{"formula": "the (33-61)[1-100] symmetric tilt grain boundary in hcp Ru", "xc": "r2SCAN meta-GGA", "d_min(Ru-Ru) [Å]": 2.25}